First-principles data

Q: What does PBE+U give for Co2SrBa3O6 (Cc)?
A: The formation energy is -2.4 eV per atom.

Q: What does PBE+D4 give for InGaSb2 (R-3m) (remark: doubtful: it includes the strain energy of another functional's geometry)?
A: The formation energy is 0.0 eV per atom.

Q: What does rSCAN give for RuCa2O4 (Cmce) (remark: doubtful: it includes the strain energy of another functional's geometry)?
A: The formation energy is -2.4 eV per atom.

When TaN (phase not stated) is measured, the formation enthalpy is -252 kJ/mol (298 K).
Q: What does GGA-PBE give for delta-TaN (Fm-3m)?
A: The formation energy is -0.8 eV per atom.

Task: estimate the GGA-PBEsol result for Zr2SrCaO6 (P4/mmm).
Answer: formation energy -3.3 eV per atom

Q: What does WC give for SnHf3O8 (Pmm2) (remark: doubtful: it includes the strain energy of another functional's geometry)?
A: The formation energy is -3.1 eV per atom.

Task: estimate the PET-OMat-S (machine-learned potential) result for FeTi2S3Se (Cm).
Answer: formation energy -1.1 eV per atom

Task: estimate the PW91 result for Al4Ga3N5As2 (R3m).
Answer: formation energy -0.9 eV per atom

Task: estimate the SevenNet-0 (machine-learned potential) result for ZnSiN2 (R3m).
Answer: formation energy -0.5 eV per atom

Q: What does r²SCAN give for SnCsI2Br (Imma) (Imma site ordering) (remark: doubtful: it includes the strain energy of another functional's geometry)?
A: The formation energy is -1.3 eV per atom.

Task: estimate the r²SCAN result for PtTe (P6_3/mmc) (remark: doubtful: it includes the strain energy of another functional's geometry).
Answer: formation energy -0.2 eV per atom

Q: What does SevenNet-l3i5 (machine-learned potential) give for SnHg2MgO5 (P3m1) (remark: doubtful: it includes the strain energy of another functional's geometry)?
A: The formation energy is -0.9 eV per atom.